First-principles data

compound & functional & work of separation [J/m²] & shortest distance across [Å] & interface dipole [eV] \\
\hline
LuPO4(100) [I4_1/amd]/HfSiO4(100) [I4_1/amd] & r2SCAN+rVV10 & 2.37 & 2.16 & -0.331 \\
MgCl2(0001) [P-3m1]/In6WO12(12-3-1) [R-3], coincidence cell 2 & r2SCAN+rVV10 & 0.311 & 1.95 & 1.44 \\